Calculated properties

Formula; System; Method; Remark; Segregation energy from a substitutional site in bulk Mo (negative if bound) [eV]
W at the Σ13 (431)[-111] symmetric tilt grain boundary in bcc Mo; substituting for Mo 3.5 Å from the boundary plane, one solute atom per 1.01 nm²; DFT (r2SCAN); this method missed its lab check; 0.02